We ran B3LYP-D4/C-PCM with no outer waters on the aqueous species V(H3SiO4)(H2O)5²⁺ (octahedral, triplet, ligand bound by 1 O, protonated at O ×3; ligand, in any protonation state: silicate) and found that its bond length between V and the ligand O atom is 1.861 Å, its shortest V–OH2 bond length is 2.040 Å and its max. vanadium–water bond length r(V–Ow) is 2.081 Å.
When a Ca-on-Sn substitution (Ca(Sn)) in cassiterite (stannic oxide) (charge 0, spin 1, about C2v symmetry, nucleus: Sn with 6 O at 2.00 to 2.09 Å, 3.67 Å from the atom with the most spin, mean of 4 alike) is calculated with HSE06 (remark: the isotropic part lacks core polarization), the principal ¹¹⁹Sn hyperfine coupling constant of smallest magnitude is 6.67 MHz, the intermediate-magnitude principal value of the ¹¹⁹Sn hyperfine tensor is 8.06 MHz and the largest-magnitude principal value of the ¹¹⁹Sn hyperfine tensor is 8.45 MHz.
When gaseous RhBr4 (name: rhodium tetrabromide) is calculated with binary-encounter-Bethe (BEB) theory on G0W0 levels//ωB97X-D3(BJ) (remark: not checked against measurements), the 70 eV total electron ionisation (EI) cross-section is 22.5 Å², the 100 eV total electron ionisation (EI) cross-section is 21.3 Å², the 200 eV total electron ionisation (EI) cross-section is 16.3 Å², the 500 eV total electron ionisation (EI) cross-section is 9.34 Å² and the 1000 eV total electron ionisation (EI) cross-section is 5.60 Å².
We ran HSE06 on r2SCAN geometries on an O atom (bonded to 1 In and 3 Zn; 3.79 Å from the defect) at interstitial H (charge -1; as a hydroxyl; nearest metals Ga at 2.3 Å, Zn at 2.4 Å, In at 3.0 Å, Ga at 3.1 Å and In at 3.1 Å) in amorphous 1:1:2 indium-gallium-zinc oxide (remark: such values missed their lab check; a learned potential made the glass; it may ionize in a larger cell; metals trap two of the electrons, and in HSE06 such forms are almost never as stable as charge +1) and found that its C_Q(¹⁷O) is 2.67 MHz.